Computed values

Crystal  Symmetry  Case  Theory  Ionization energy [eV]
HgSrO₂  -  (11-20) film, about 12 Å thick, with Zn for the outermost Hg  optB88-vdW  4.19
InHgPSe  R3m  (112̄0) face, 6.3 Å film  WC  5.29
SrTa2O6  P-31m  (10-11) surface, 10.4 Å film  LDA  7.43
BiCoTlCl₆  P312  (112̄0) face, 6.7 Å film  HSE  7.83